Computed values

| crystal | symmetry | method | remark | result |
|---|---|---|---|---|
| Bi6Se2Te7 | C2/m, monoclinic | DFT-LDA | doubtful: it includes the strain energy of another functional's geometry | formation energy -0.21 eV/atom |
| Li2TaNbO6 | R3 | GGA-PBE | - | calculated band gap 4.15 eV |
| ScInO3 | R3c, rhombohedral | GGA-PBEsol | - | density 5.657 g/cm³; mean distance to the nearest neighbour 2.074 Å; lattice constant a 5.410 Å; lattice constant c 14.44 Å; mean distance from the In site to its 6 nearest neighbours 2.200 Å |
| Fe2PtNiB2 | Fmm2 | r2SCAN+rVV10 | doubtful: it includes the strain energy of another functional's geometry | formation energy -0.17 eV/atom |